First-principles data

BaSiSe3 [C2/m], Se-site As (As_Se) (3-fold site), 4.17% As substitution; mBEEF; theoretical largest gap near E_F 1.567 eV; theoretical energy separation between the highest filled and lowest empty states 1.063 eV